orthorhombic GaAl₂As₃ (No. 44) / PET-OMAD-S (machine-learned potential) / E_f -0.39 eV per atom
trigonal Ti₃Ta₃Al₂C₄ (No. 156) / PBE / E_f -0.75 eV per atom
2H-SnS₂ (No. 164) / SevenNet-0 (machine-learned potential) (remark: doubtful: it includes the strain energy of another functional's geometry) / E_f -0.36 eV per atom; vs lab value: formation enthalpy = -40 kcal/mol (berndtite)
Zr2TiSnN4Cl4 (Fmm2) / PBE+rVV10L (remark: doubtful: it includes the strain energy of another functional's geometry) / E_f -1.37 eV per atom